Computed values

isolated Kr⁰–Ir⁰ atom pair, lowest electronic state found, unrestricted calculation
functional: scalar-relativistic CCSD(T)
remark: unlike r2SCAN's
net number of unpaired spins (2.4 Å apart): 1

tetragonal rutile stannic oxide, substitutional Ag impurity at the Sn site (AgSn), ground-state structure at each charge state q
functional: HSE
remark: the supercell may bias an open shell's anisotropy; not checked against measurements
lowest principal value of the elastic dipole (positive if it expands the crystal) (charge 0): -4.3 eV
middle principal value of the elastic dipole (positive if it expands the crystal) (charge 0): -2.1 eV
highest principal value of the elastic dipole (positive if it expands the crystal) (charge 0): 4.0 eV

gaseous GaCl3(NHMe2), name: trichloro(dimethylamine)gallium
functional: ωB97X-D3(BJ)
Ga-Cl distance (center to ligand): 2.155 Å
Ga-N distance: 2.045 Å
smallest Cl-Ga-Cl angle: 115 degrees
largest Cl-Ga-Cl angle: 116 degrees
Cl-Ga-N angle: 102 degrees

polar Pca2₁ phase of Hf0.5Zr0.5O2 with 6.25 cat.% Gd and F on 3.12% of anion sites, zero external stress, single Hf15Zr15Gd2O62F2 SQS cell, concerted ferroelectric switching via tetragonal geometry
functional: LDA
remark: the same calculation in r2SCAN+rVV10 missed its lab check; real films switch at far lower fields
intrinsic coercive field from the path's steepest slope (forward): 12.0 MV/cm
intrinsic coercive field from the path's steepest slope (backward): 11.8 MV/cm